[TASK on r2SCAN+rVV10 geometries] 2H-MoS2 (space group P63/mmc) with Br replacing 2.08% of the S atoms (7.7×10²⁰ cm⁻³), bulk layered crystal, periodic array of neutral dopants, at the undoped r2SCAN+rVV10 lattice, site symmetry 3m, no spin-orbit coupling (remark: not checked against measurements; another form is close in energy, and other methods may prefer it; its carriers are neither clearly free nor bound): M_tot per dopant = 0.97 μB, spin magnetic moment at the Br site = 0.04 μB, contribution of Br's neighbours to the magnetic moment = 0.87 μB
[LAK on r2SCAN geometries] Si3Ge (P-4m2) with Te on 0.521% of the Si sites (1.9×10²⁰ cm⁻³), ordered alloy, periodic array of neutral dopants, site beside 2 Si and 2 Ge, at the undoped r2SCAN lattice, site symmetry mm2, no spin-orbit coupling (remark: not checked against measurements; another form is close in energy, and other methods may prefer it): M_tot per dopant = 0.78 μB, spin magnetic moment at the Te site = 0.02 μB, contribution of Te's neighbours to the magnetic moment = 0.21 μB
[LAK on r2SCAN geometries] rutile GeO2 (P42/mnm) with Nb on 6.25% of the Ge sites (2.2×10²¹ cm⁻³), periodic array of neutral dopants, at the undoped r2SCAN lattice, no spin-orbit coupling (remark: not checked against measurements): M_tot per dopant = 1 μB, spin magnetic moment at the Nb site = 0.78 μB, contribution of Nb's neighbours to the magnetic moment = -0.05 μB
[r2SCAN] SiGe (F-43m) with Mn on 6.25% of the Si sites (1.5×10²¹ cm⁻³), ordered alloy, periodic array of neutral dopants, at the undoped r2SCAN lattice, no spin-orbit coupling (remark: not checked against measurements; its carriers are neither clearly free nor bound): M_tot per dopant = 3 μB, spin magnetic moment at the Mn site = 3.69 μB, contribution of Mn's neighbours to the magnetic moment = -0.46 μB